Calculated properties

At the r²SCAN level, Ti substituting for Si (Ti<sub>Si</sub>) in alpha-silicon nitride [P31c] (Wyckoff position 6c, coordinated by 4 N at an average distance of 1.74 Å) shows a net atomic charge of Ti from Bader analysis, defect charge state -3 of 1.59 e.
According to HSE, Se substituting for O (Se<sub>O</sub>) in cubic dysprosia has a r<sub>min</sub>(Se–Dy), charge state q = 0 of 2.55 angstrom, a displacement of Se from the lattice site in charge state 0 of 0.54 angstrom, a r<sub>min</sub>(Se–Dy), charge state q = -1 of 2.55 angstrom and a displacement of Se from the lattice site in charge state -1 of 0.53 angstrom.
According to a mean-field microkinetic model on r2SCAN+rVV10//rev-vdW-DF2 (worse than guessing on published processes), thermal ALD of CoSi on Co/Si-terminated CoSi(100) from CoCp2, then SiH3CH3 (doses: 10 Pa for 2 s then 100 Pa for 10 s, with 5 s purges) (remark: this model missed its lab check; growth from the precursor alone may be false; the model has no sink for the precursor's carbon, so any that stays limits growth; the slab's lower magnetic state isn't used; no growth of CoSi, with solid SiC favoured; that may be false, as this functional puts deposition too far uphill) has a net per-cycle Co growth at 100 °C of 0.00 atoms/nm², a net per-cycle Si growth at 100 °C of 0.00 atoms/nm², a net per-cycle Co growth at 200 °C of 0.00 atoms/nm², a net per-cycle Si growth at 200 °C of 0.00 atoms/nm², a net per-cycle Co growth at 300 °C of 0.00 atoms/nm² and a net per-cycle Si growth at 300 °C of 0.00 atoms/nm².
At the r2SCAN+rVV10 with PBEsol's Born charges and ε∞ level, the perovskite polymorph of PbTiO<sub>3</sub> ((110) film, +2% biaxial strain, space group P1, pseudocubic axes with a ≤ b, single domain, T = 0 K, constant strain) (remark: this method missed its lab check; the cell is polar, so this may be a frozen ferroelectric's response) shows a lowest principal static k-value of 22.0, an intermediate principal value of the static permittivity tensor of 85.9 and a largest principal component of the total (electronic + ionic) static dielectric tensor of 191.
At the r2SCAN+rVV10//rev-vdW-DF2 level, the reaction Si2H6* → SiH3SiH2* + H* on Si-terminated MnP-type RhSi(011) (axes b < a < c) precovered with 4.4 PF3 per nm² (in-plane cell area 1.58 nm²) (remark: not checked against measurements; an adsorbed state may be short-lived) shows a ΔE of reaction with adsorbates at infinite separation of -0.68 eV.
According to r2SCAN+rVV10//rev-vdW-DF2, SiHCl<sub>3</sub>* scission to SiCl<sub>3</sub>* + H* on Si-terminated CoSi<sub>2</sub> (111) precovered by 4.0 C5H5 (Cp) nm⁻² (in-plane cell area 1.49 nm²) (remark: the same calculation in rev-vdW-DF2 missed its lab check on clean surfaces' barriers; the layer has a lower arrangement that the search missed; the barrier may be too low, as DFT didn't follow the whole path) has an activation energy from the adsorbed reactant of 1.73 eV and a saddle-point energy with respect to the gaseous reactant of 1.26 eV.
According to GGA-PBEsol, the band of the rock of CH3 bonded to Si (mixed with the antisymmetric Si-C stretch of CH3 bonded to Si; the 3rd highest in wavenumber of 3 such; 3 modes per cell) at the reacting site after the step SiMe3(NMe2) → SiMe3* + NMe2* on θ_O = 0.5 ML on W(110), threefold hollow sites, (2×1) (in-plane cell area of 1.1 nm²) (remark: not checked against measurements; the product may have lower forms) has an I<sub>IR</sub> per cell (E ⊥ surface) of 0.2 km/mol.
At the HSE06 ΔSCF on r2SCAN geometries level, a Zn atom (with a share of the trapped electrons; neighbours O at 1.97, 2.07 and 2.14 Å; nearest metal In at 2.60 Å; 1.72 Å from the defect) at an O vacancy (charge 0; the missing O was bonded to 1 In and 2 Zn; nearest metals Zn at 1.7 Å, In at 1.8 Å, Zn at 2.4 Å, In at 3.5 Å and In at 3.5 Å) in amorphous In-Zn mixed oxide with a molar In-to-Zn ratio of 2:1 (remark: not checked against measurements; a learned potential made the glass; includes a lasting rearrangement of the glass) shows a core-electron binding energy shift ΔCEBE of Zn 2p from the Zn mean in the defect-free film of 0.25 eV.